First-principles data

crystal & space group & method & net magnetic moment μ [μB per atom] \\
\hline
AlMo$_{3}$N$_{5}$ & Pmc2$_{1}$ & DFT (r2SCAN) & 0.00 \\
Ni3Cu & Pm-3m & DFT (r2SCAN) & 0.43 \\